First-principles data

At the r2SCAN+rVV10 level, NaBa$_2$La$_2$Zn$_{12}$ (space group I4/mmm, No. 139) shows a Wulff-averaged surface energy of 0.60 J/m^2, an area fraction of the dominant facet family in the Wulff shape of 56 %, a particle flatness (Wulff model) of 2.79, an elongation of the Wulff shape of 1, a sphericity of the Wulff shape of 0.78 and an E$_f$ of a 5 nm nanoparticle of -0.146 eV per atom.

According to r2SCAN, BiO$_2$ (dibismuth tetroxide) (space group P2$_1$/c, No. 14) has a Wulff-averaged surface energy of 0.54 J/m^2, an area fraction of the dominant facet family in the Wulff shape of 42 %, a particle flatness (Wulff model) of 1.42, an elongation of the Wulff shape of 1.24, a sphericity of the Wulff shape of 0.86 and an E$_f$ of a 5 nm nanoparticle of -1.013 eV per atom.

According to r2SCAN, Zr$_2$TiO$_6$ (space group P321, No. 150) has a Wulff-averaged surface energy of 1.25 J/m^2, an area fraction of the dominant facet family in the Wulff shape of 70 %, a particle flatness (Wulff model) of 1.05, an elongation of the Wulff shape of 1, a sphericity of the Wulff shape of 0.94 and an E$_f$ of a 5 nm nanoparticle of -3.451 eV per atom.

According to r2SCAN+rVV10, Rb$_2$LiNbTe$_4$ (space group Fddd, No. 70) has a Wulff-averaged surface energy of 0.22 J/m^2, an area fraction of the dominant facet family in the Wulff shape of 42 %, a particle flatness (Wulff model) of 1.1, an elongation of the Wulff shape of 1.77, a sphericity of the Wulff shape of 0.87 and an E$_f$ of a 5 nm nanoparticle of -0.868 eV per atom.

According to r2SCAN, Ti$_2$NbSi$_6$ (space group P6$_2$22, No. 180) has a Wulff-averaged surface energy of 1.96 J/m^2, an area fraction of the dominant facet family in the Wulff shape of 45 %, a particle flatness (Wulff model) of 1, an elongation of the Wulff shape of 1.11, a sphericity of the Wulff shape of 0.96 and an E$_f$ of a 5 nm nanoparticle of -0.314 eV per atom.

According to r2SCAN+rVV10, Nb$_3$MoInB$_4$ (space group Immm, No. 71) has a Wulff-averaged surface energy of 1.92 J/m^2, an area fraction of the dominant facet family in the Wulff shape of 51 %, a particle flatness (Wulff model) of 2.37, an elongation of the Wulff shape of 1.1, a sphericity of the Wulff shape of 0.80 and an E$_f$ of a 5 nm nanoparticle of -0.433 eV per atom.

At the r2SCAN level, NbMn$_2$Co$_4$Bi$_4$ (space group P4/mmm, No. 123) shows a Wulff-averaged surface energy of 0.55 J/m^2, an area fraction of the dominant facet family in the Wulff shape of 60 %, a particle flatness (Wulff model) of 1, an elongation of the Wulff shape of 1.68, a sphericity of the Wulff shape of 0.86 and an E$_f$ of a 5 nm nanoparticle of 0.224 eV per atom.

At the r2SCAN+rVV10 level, CsCuS (space group Pnma, No. 62) shows a Wulff-averaged surface energy of 0.39 J/m^2, an area fraction of the dominant facet family in the Wulff shape of 25 %, a particle flatness (Wulff model) of 1.03, an elongation of the Wulff shape of 1.01, a sphericity of the Wulff shape of 0.95 and an E$_f$ of a 5 nm nanoparticle of -0.781 eV per atom.